DFT results

Within r2SCAN meta-GGA, Mn1 Pd7 Sb2 in I4/mmm, #139 is found to have a local magnetic moment on Mn of 4.26 Bohr magnetons.
Within r2SCAN meta-GGA, Cr1 Fe6 V1 in Pm-3, #200 is found to have a local magnetic moment on V of -1.59 Bohr magnetons, a local magnetic moment on Cr of -2.55 Bohr magnetons and a local magnetic moment on Fe of 2.69 Bohr magnetons.
Ag1 Au1 Br6 Rb1 in P1, #1 was studied in r2SCAN+rVV10, where its local magnetic moment on Ag equals 0.29 Bohr magnetons.
Within r2SCAN meta-GGA, Cu3 Mn1 S2 Se2 in C2, #5 is found to have a local magnetic moment on Mn of 3.51 Bohr magnetons, a local magnetic moment on Se of -0.20 Bohr magnetons and a local magnetic moment on S of -0.16 Bohr magnetons.
Within r2SCAN+U, Mn3VSb2(PO4)6 in R3 is found to have a local magnetic moment on V of -0.83 Bohr magnetons.
Within r2SCAN meta-GGA, Eu1 Ge2 O7 Y1 in C2, #5 is found to have a local magnetic moment on Eu of 5.94 Bohr magnetons.
La2Sc2Si2O in I4/mmm was studied in r2SCAN meta-GGA, where its local magnetic moment on La equals 0.18 Bohr magnetons and its local magnetic moment on Sc equals 0.09 Bohr magnetons.
Cr3 Mn2 V3 in Pmmm, #47 was studied in r2SCAN meta-GGA, where its local magnetic moment on Mn equals 2.58 Bohr magnetons.